Simulation summary

r2SCAN+rVV10 predicts that the reaction Si-N + H2 → Si-H + H-N of one molecule with one Si-N bond in hydrogenated amorphous SiCN with 39 atomic percent hydrogen (simulated as Si₃₆N₂₂C₂₈H₅₄) (at one 1.79 Å bond picked for a low transition state, with the attacked Si bonded to 1 N and 3 C, and the leaving N to 3 Si at angles of 106° and 115° to the bond, with the molecule beside it, before it reacts) (remark: the glass is a bond-switching model) has a net Bader charge of the silicon atom under attack of 2.86 e, a QTAIM charge of the leaving N atom of -2.30 e, a partial charge (Bader) on the attacking H of the molecule of -0.01 e and a Bader charge of the transferred hydrogen of 0.01 e.